Compound & Space group & System & Method & Result \\
\hline
InGa5Al4Sb10 (indium gallium aluminum antimonide) & Pm & - & DFT (PBEsol) & average distance d_avg from Ga to the 4 nearest atoms 2.658 Å; average distance d_avg from In to the 4 nearest atoms 2.772 Å \\
GaAl3N4 (gallium aluminum nitride) & Cm & (010) face, 7.8 Å film & DFT (PBEsol) & E_vac − E_VBM 5.75 eV \\
As5 Ga6 N1 & P31m & - & DFT (PBEsol) & enthalpy of mixing ΔH_mix from the P63mc end members GaN and GaAs 78.65 meV per atom \\
Li2 S1 Sb2 Se3 & P1 & - & DFT (PBEsol) & average distance d_avg from Se to the 6 nearest atoms 2.813 Å \\